{"compound": "Cl-substituted GaN (P63mc, N-site dopant fraction 2.78%, dopant concentration 1.2×10²¹ cm⁻³)", "system": "periodic array of neutral dopants, at the undoped r2SCAN lattice, no spin-orbit coupling", "method": "HSE06 on r2SCAN geometries", "remark": "this method missed its lab check", "theoretical change in the gap between the host-like VBM and CBM on doping [eV]": -0.213}
{"compound": "ZnO (P63mc) with Nb on 1.39% of the Zn sites (5.9×10²⁰ cm⁻³)", "system": "periodic array of neutral dopants, at the undoped r2SCAN lattice, site symmetry m, no spin-orbit coupling", "method": "DFT-r2SCAN", "remark": "the same calculation in HSE06 missed its lab check; another form is close in energy, and other methods may prefer it", "theoretical change in the gap between the host-like VBM and CBM on doping [eV]": -0.018}
{"compound": "F-43m InSb containing 9.0×10²⁰ cm⁻³ of S_Sb defects (6.25% of Sb sites)", "system": "periodic array of neutral dopants, at the undoped r2SCAN+rVV10 lattice, no spin-orbit coupling", "method": "LAK on r2SCAN geometries", "remark": "the same calculation in HSE06 missed its lab check", "theoretical change in the gap between the host-like VBM and CBM on doping [eV]": -0.230}
{"compound": "F-43m InAs containing 2.8×10²⁰ cm⁻³ of Pb_In defects (1.56% of In sites)", "system": "periodic array of neutral dopants, at the undoped r2SCAN+rVV10 lattice, no spin-orbit coupling", "method": "DFT-r2SCAN", "remark": "the same calculation in HSE06 missed its lab check; its carriers are neither clearly free nor bound", "theoretical change in the gap between the host-like VBM and CBM on doping [eV]": -0.074}